Calculated properties

InAlN<sub>2</sub> in P-4m2 by GW (G0W0@PBEsol) → calculated band gap 1.89 eV; vs experimental value: Al0.5In0.5N (alloy, wurtzite, P63mc): optical gap 2.56 eV (film, sputtered on sapphire, degenerate n-type 10^20-10^21 cm-3, Burstein-Moss shifted)
V<sub>2</sub>Hf<sub>2</sub>Si<sub>3</sub>Ge in Pm, ε<sub>biax</sub> = +0.8% in the (001) plane by r²SCAN → calculated band gap 0.00 eV
GaN, (0001) plane strained biaxially by +3%, remaining dimensions unchanged by PBEsol → calculated band gap 1.47 eV; vs experimental value: unstrained GaN (wurtzite, P63mc): band gap 3.39 eV (298 K)
GaInCu<sub>2</sub>O<sub>4</sub> in P-3m1, +1.12% [1-100]/[0001] shear strain by HSE06 → calculated band gap 1.87 eV